First-principles data

We ran r²SCAN+rVV10 on ordered IrTe₁.₇₅Se₀.₂₅ [P3m1, No. 156] and found that its density is 10.12 g/cm³, its energy above competing phases is 55 meV/atom, its cohesive energy is 4.52 eV/atom and its states at Fermi level is 0.59 per eV per atom. We ran DFT-r2SCAN on Na2SrHgAs2 [Pmc21] and found that its density is 5.35 g/cm³, its energy above competing phases is -12 meV/atom and its cohesive energy is 2.45 eV/atom. When TlBiTi2O6 [R3m] is calculated with DFT-r2SCAN, the density is 7.73 g/cm³, the energy above competing phases is 92 meV/atom and the cohesive energy is 5.45 eV/atom. When Sc₂UO₅F₂ [Cmmm, No. 65] is calculated with DFT-r2SCAN, the density is 4.89 g/cm³, the energy above competing phases is 37 meV/atom and the cohesive energy is 6.65 eV/atom. When CeY2O4Cl2 [I4/mmm] is calculated with DFT-r2SCAN, the density is 5.31 g/cm³, the energy above competing phases is 18 meV/atom and the cohesive energy is 6.42 eV/atom. We ran DFT-r2SCAN on LiNiO2 [P21/c] and found that its density is 4.86 g/cm³, its energy above competing phases is 0 meV/atom and its cohesive energy is 4.53 eV/atom. In experiments on LiNiO2 (layered, R-3m), the density is 4.7 g/cm³. We ran DFT-r2SCAN on Ti₂NH [P4̄2₁m, No. 113] and found that its density is 4.87 g/cm³, its cohesive energy is 5.30 eV/atom and its states at Fermi level is 0.434 per eV per atom. We ran DFT-r2SCAN on NaZn₂GaO₄ [I4̄2m, No. 121] and found that its density is 4.88 g/cm³, its energy above competing phases is 34 meV/atom and its cohesive energy is 4.09 eV/atom.